Computed values

According to HSE06, Ba7Cu8PtSi16O48 in P1 has a density of 4.30 g/cm³ and an energy above competing phases of 27 meV/atom.
According to r2SCAN, Ta3Cr2Si3B in P6_3/mcm has a density of 10.26 g/cm³, an energy above competing phases of -14 meV/atom, a cohesive energy of 6.23 eV/atom and a states at Fermi level of 0.55 per eV per atom.
According to r2SCAN, LuHf2ON3 in Cmcm has a density of 11.44 g/cm³, an energy above competing phases of -15 meV/atom and a cohesive energy of 7.27 eV/atom.
According to r2SCAN, lithium strontium germanate (Li2SrGeO4) in I-42m has a density of 4.22 g/cm³, an energy above competing phases of 6 meV/atom and a cohesive energy of 4.96 eV/atom.
According to r2SCAN, Y5Hf3N8 in P4/mmm has a density of 8.51 g/cm³, a cohesive energy of 6.80 eV/atom and a states at Fermi level of 0.189 per eV per atom.
At the r2SCAN level, Zn5Sb4O15 in P3c1 shows a density of 6.69 g/cm³, an energy above competing phases of 57 meV/atom and a cohesive energy of 4.07 eV/atom.
According to r2SCAN, SrLaPd2 in Pmmn has a density of 6.86 g/cm³, an energy above competing phases of 6 meV/atom, a cohesive energy of 4.22 eV/atom and a states at Fermi level of 0.65 per eV per atom.
According to r2SCAN, titanium monosilicide (TiSi) in P2_13 has a density of 4.14 g/cm³, an energy above competing phases of 323 meV/atom, a cohesive energy of 5.15 eV/atom and a states at Fermi level of 0.90 per eV per atom. Measurements on TiSi (Pnma) find a density of 4.21 g/cm³ (X-ray).
According to r²SCAN+rVV10, stannous selenide (SnSe) in Imm2 has a density of 6.08 g/cm³, a cohesive energy of 3.52 eV/atom and a states at Fermi level of 0.01 per eV per atom. In experiments on SnSe (Pnma), the cohesive energy is 619 kJ/mol, or 3.21 eV per atom (heats of formation). In experiments on SnSe (orthorhombic, Pnma), the density is 6.179 g/cm³ (300 K).
At the r2SCAN level, KErSi2O6 in C2/c shows a density of 4.60 g/cm³ and an energy above competing phases of 2 meV/atom.
At the r2SCAN level, Mg7Ge9O24 in R3 shows a density of 5.04 g/cm³, an energy above competing phases of 68 meV/atom and a cohesive energy of 5.07 eV/atom.
According to r2SCAN, Ba3Ta4O12 in P4/mmm has a density of 8.40 g/cm³, an energy above competing phases of 32 meV/atom, a cohesive energy of 6.99 eV/atom and a states at Fermi level of 0.14 per eV per atom.